Simulation summary

hexagonal InN2Sc in No. 187, neutral nitrogen interstitial (N_i), 32-atom cell, μi = μi(pure element) by DFT (PBEsol) → defect formation enthalpy ΔHf 2.38 eV
rhombohedral AlInO3 in No. 161, neutral indium on the aluminum site (In_Al), 40-atom cell, μi = μi(pure element) by MACE-MPA-0 (machine-learned potential) → defect formation enthalpy ΔHf 4.31 eV
monoclinic HfO4W in No. 4, neutral vacancy on the oxygen sublattice (V_O) (site 3 of 4), 24-atom cell, μi = μi(pure element) by DFT-LDA (remark: doubtful: it includes the strain energy of another functional's geometry) → defect formation enthalpy ΔHf 5.94 eV
zinc-blende GaN in No. 216, neutral hydrogen interstitial (H_i), supercell of 32 atoms, under nitrogen-rich conditions by r2SCAN meta-GGA (remark: doubtful) → defect formation enthalpy ΔHf 3.18 eV
Ge5SiN8 in I-4, neutral Ge vacancy (site 1 of 2), 28-atom cell, from the pure elements by DFT (PBEsol) → defect formation enthalpy ΔHf 8.42 eV
tetragonal AlInP2 in No. 115, neutral vacancy on the phosphorus sublattice (V_P) (next to 4 Al), 32-atom cell, μi = μi(pure element) by DFT (PBEsol) → defect formation enthalpy ΔHf 4.06 eV
triclinic C4Ge2Si5Sn in No. 1, neutral tin on the silicon site (Sn_Si) (site 1 of 5), 24-atom cell, μi = μi(pure element) by DFT-LDA → defect formation enthalpy ΔHf 0.63 eV
cubic AgLi3 in No. 225, neutral vacancy on the lithium sublattice (V_Li) (next to 8 Li), supercell of 32 atoms, under silver-rich conditions by LAK (remark: doubtful: it includes the strain energy of another functional's geometry) → defect formation enthalpy ΔHf 0.18 eV
D019 Ni3Zr, neutral vacancy on the nickel sublattice (V_Ni), supercell of 24 atoms, under nickel-rich conditions by MACE-MPA-0 (machine-learned potential) → defect formation enthalpy ΔHf 1.45 eV
GaAlP2 in P3m1, neutral P-on-Al antisite, 36-atom cell, from the pure elements by MACE-MPA-0 (machine-learned potential) → defect formation enthalpy ΔHf 2.54 eV
tetragonal GeSiW in No. 107, neutral vacancy on the germanium sublattice (V_Ge), biaxially strained by -1% in the (001) plane, supercell of 27 atoms, pure-element chemical potentials by PET-MAD-S 1.6 (machine-learned potential) → defect formation enthalpy ΔHf 1.39 eV
cubic BaSnO3 in Pm-3m, neutral Ba vacancy, 40-atom cell, from the pure elements by PBE+D3(BJ) (remark: doubtful: it includes the strain energy of another functional's geometry) → defect formation enthalpy ΔHf 9.69 eV
MnP-type PdSi in Pnma, neutral Pd interstitial, 32-atom cell, Si-rich by LAK (remark: doubtful: it includes the strain energy of another functional's geometry) → defect formation enthalpy ΔHf 2.85 eV
cubic AgBr6Cs2Y in No. 225, neutral cesium interstitial (Cs_i), 30-atom cell, μi = μi(pure element) by MACE-MPA-0 (machine-learned potential) → defect formation enthalpy ΔHf 0.40 eV
GeSi2 in P3m1, neutral Si vacancy (site 4 of 8), 48-atom cell, Ge-rich by RPBE (remark: doubtful) → defect formation enthalpy ΔHf 2.40 eV
AgBiP2Se6, neutral phosphorus on the selenium site (P_Se) (3-fold site) in a sheet, 30-atom cell, μi = μi(pure element) by r2SCAN meta-GGA (remark: doubtful: it includes the strain energy of another functional's geometry) → defect formation enthalpy ΔHf 1.30 eV
trigonal Ba3MgNb2O9 in No. 164, neutral vacancy on the oxygen sublattice (V_O) (next to 1 Mg and 1 Nb), 30-atom cell, μi = μi(pure element) by SevenNet-l3i5 (machine-learned potential) → defect formation enthalpy ΔHf 5.26 eV
wurtzite GaP, neutral vacancy on the phosphorus sublattice (V_P), (0001) biaxial strain ε = -1.5%, 36-atom cell, P-rich limit by PET-OMat-S+D3(BJ) (machine-learned potential) → defect formation enthalpy ΔHf 3.21 eV
orthorhombic GeSiTaTi in No. 25, neutral titanium on the tantalum site (Ti_Ta), 32-atom cell, μi = μi(pure element) by PET-OMat-S (machine-learned potential) → defect formation enthalpy ΔHf -0.66 eV
monoclinic Cu2Na2O6Te in No. 12, neutral sodium on the copper site (Na_Cu), 33-atom cell, μi = μi(pure element) by r2SCAN meta-GGA (remark: doubtful: it includes the strain energy of another functional's geometry) → defect formation enthalpy ΔHf -1.20 eV
Si4C3Ge in P63mc, neutral Si vacancy (site 1 of 2), 32-atom cell, from the pure elements by PBE+D3(BJ) (remark: doubtful: it includes the strain energy of another functional's geometry) → defect formation enthalpy ΔHf 3.76 eV
W2Mo3N5 in P-6m2, neutral Mo vacancy (site 1 of 2), 40-atom cell, from the pure elements by SevenNet-l3i5 (machine-learned potential) → defect formation enthalpy ΔHf 0.25 eV
R8 Si in No. 148, neutral vacancy (V_Si) (site 1 of 2), 32-atom cell, μi = μi(pure element) by Tersoff (force field) → defect formation enthalpy ΔHf 3.78 eV
trigonal NbS2Te2W in No. 156, neutral vacancy on the tellurium sublattice (V_Te) (next to 3 Nb), 24-atom cell, μi = μi(pure element) by rev-vdW-DF2 (remark: doubtful: it includes the strain energy of another functional's geometry) → defect formation enthalpy ΔHf 1.15 eV
L10 PdPt in No. 123, neutral vacancy on the palladium sublattice (V_Pd), supercell of 32 atoms, under platinum-rich conditions by r2SCAN meta-GGA → defect formation enthalpy ΔHf 0.87 eV
δ-Al3Ni2 in No. 164, neutral vacancy on the aluminum sublattice (V_Al) (6-fold site), supercell of 30 atoms, under nickel-rich conditions by SCAN (remark: doubtful: it includes the strain energy of another functional's geometry) → defect formation enthalpy ΔHf 2.40 eV
trigonal Pt2SSe3 in No. 156, neutral vacancy on the sulfur sublattice (V_S), 24-atom cell, μi = μi(pure element) by PBE+D3(BJ) → defect formation enthalpy ΔHf 2.05 eV
Al6GaBP8 in I-4m2, neutral B-on-P antisite (next to 3 Al and 1 Ga), 32-atom cell, from the pure elements by r2SCAN+D4 (remark: doubtful: it includes the strain energy of another functional's geometry) → defect formation enthalpy ΔHf 3.84 eV
monoclinic C3Ti4 in No. 12, neutral vacancy on the carbon sublattice (V_C) (5-fold site), (10-10) biaxial strain ε = +3%, 28-atom cell, Ti-rich limit by PET-OMat-S (machine-learned potential) → defect formation enthalpy ΔHf 0.87 eV
trigonal AsIn3P2 in No. 156, neutral vacancy on the arsenic sublattice (V_As), 24-atom cell, μi = μi(pure element) by SevenNet-l3i5 (machine-learned potential) → defect formation enthalpy ΔHf 2.20 eV
tetragonal Cs2NiO2 in No. 139, neutral vacancy on the cesium sublattice (V_Cs), 25-atom cell, μi = μi(pure element) by DFT-LDA (remark: doubtful: it includes the strain energy of another functional's geometry) → defect formation enthalpy ΔHf 3.34 eV
rhombohedral AsGaIn3P3 in No. 160, neutral vacancy on the arsenic sublattice (V_As), 32-atom cell, μi = μi(pure element) by PET-OMat-S (machine-learned potential) → defect formation enthalpy ΔHf 1.86 eV